Simulation summary

Q: What does r²SCAN give for Ba2CdGe3 (space group Fmmm)?
A: The ρ_calc is 5.75 g/cm³, the decomposition energy (negative if stable) is 39 meV/atom, the E_coh is 3.37 eV/atom and the D(E_F) is 0.51 per eV per atom.

Q: What does r²SCAN give for Hf2PSn (space group P63/mmc)?
A: The ρ_calc is 10.27 g/cm³, the decomposition energy (negative if stable) is 55 meV/atom, the E_coh is 5.73 eV/atom and the D(E_F) is 0.71 per eV per atom.

Task: estimate the r²SCAN result for ZrGeTe3 (space group Pnma).
Answer: ρ_calc 5.40 g/cm³, decomposition energy (negative if stable) 43 meV/atom and E_coh 3.91 eV/atom

Task: estimate the r2SCAN+U result for CuGd2LaO6 (space group P-1).
Answer: ρ_calc 7.41 g/cm³ and decomposition energy (negative if stable) 30 meV/atom

Q: What does r2SCAN+rVV10 give for S8ScY6 (space group Fm-3m)?
A: The ρ_calc is 4.23 g/cm³, the decomposition energy (negative if stable) is -2 meV/atom, the E_coh is 6.01 eV/atom and the D(E_F) is 0.36 per eV per atom.

Q: What does r²SCAN give for Al2Ca3O12Si3 (space group Ia-3d)?
A: The ρ_calc is 3.60 g/cm³, the decomposition energy (negative if stable) is -28 meV/atom and the E_coh is 6.39 eV/atom.
Measurements on it find a density of 3.59 g/cm³ (garnet, 298 K).

Q: What does r2SCAN+U give for CaCuO3Sr (space group Imm2)?
A: The ρ_calc is 4.91 g/cm³ and the decomposition energy (negative if stable) is 21 meV/atom.

Task: estimate the r²SCAN result for monoclinic WO3 (space group P21/c).
Answer: ρ_calc 7.18 g/cm³, decomposition energy (negative if stable) -48 meV/atom and E_coh 6.44 eV/atom
Measurements on it find a density of 7.27 g/cm³ and a cohesive energy of 2439.8 kJ/mol (standard enthalpy of atomisation at 298 K).

Q: What does r²SCAN give for GeInPd4 (space group Pmc21)?
A: The ρ_calc is 10.73 g/cm³, the decomposition energy (negative if stable) is 17 meV/atom, the E_coh is 4.31 eV/atom and the D(E_F) is 0.23 per eV per atom.

Q: What does r2SCAN+rVV10 give for In3GaSb4 (space group P-43m)?
A: The ρ_calc is 5.66 g/cm³, the decomposition energy (negative if stable) is 12 meV/atom and the E_coh is 2.96 eV/atom.

Task: estimate the r2SCAN+U result for GeNi4O8Sn (space group Immm).
Answer: ρ_calc 6.12 g/cm³ and decomposition energy (negative if stable) 109 meV/atom

Q: What does r²SCAN give for InRhO3 (space group Pnma)?
A: The ρ_calc is 8.00 g/cm³, the decomposition energy (negative if stable) is 47 meV/atom and the E_coh is 4.60 eV/atom.

Q: What does r²SCAN give for MnI2·2H2O (space group C2/m)?
A: The ρ_calc is 3.51 g/cm³, the decomposition energy (negative if stable) is -7 meV/atom and the E_coh is 3.28 eV/atom.

Task: estimate the r²SCAN result for AlC3Ti4 (space group P63/mmc).
Answer: ρ_calc 4.38 g/cm³, decomposition energy (negative if stable) -2 meV/atom, E_coh 6.56 eV/atom and D(E_F) 0.23 per eV per atom

Task: estimate the r²SCAN result for Ca3Ni6RuB2 (space group Cm).
Answer: ρ_calc 6.05 g/cm³, decomposition energy (negative if stable) 30 meV/atom, E_coh 4.67 eV/atom and D(E_F) 0.67 per eV per atom

Task: estimate the r2SCAN+rVV10 result for ZrSe3 (zirconium triselenide) (space group P21/m).
Answer: ρ_calc 5.66 g/cm³, decomposition energy (negative if stable) -62 meV/atom and E_coh 4.76 eV/atom